{"compound": "Pb5SnSi4Ge2", "space_group": "#8", "method": "vdW-DF2", "remark": "doubtful: it includes the strain energy of another functional's geometry", "energy of mixing from Sn3Si2Ge and Pb3Si2Ge in the Imm2 structure [meV/atom]": 13.74}